DFT results

Task: estimate the HSE06 on r²SCAN geometries result for a Ga atom (bonded to 4 O at 1.79 to 1.98 Å) in amorphous InGaZnO4 quenched at 3 K/ps (defect-free, quenched sample 4) (remark: such values missed their lab check; a learned potential made the glass).
Answer: gallium-71 quadrupolar coupling C_Q 35.9 MHz